Computed values

crystal; theory; work of separation [J/m²]; shortest distance across [Å]; interface dipole [eV]
Fm-3m HfO2(110) on F-43m ZrCoBi(110); r2SCAN+rVV10; 1.73; 1.96; -1.49